Calculated properties

[r²SCAN] ReCs3O4 [I-42m]: principal EFG component Vzz at O = 7.08 10²¹ V/m², EFG asymmetry parameter η at O = 0.04, CQ(¹⁷O) = 4.38 MHz
[r²SCAN] Cs2Rb2O [Pbam]: principal EFG component Vzz at O = -2.46 10²¹ V/m², EFG asymmetry parameter η at O = 0.04, CQ(¹⁷O) = 1.53 MHz
[r²SCAN] ReCs5O6 [C2/m]: principal EFG component Vzz at O = 2.89 10²¹ V/m², EFG asymmetry parameter η at O = 0.06, CQ(¹⁷O) = 1.79 MHz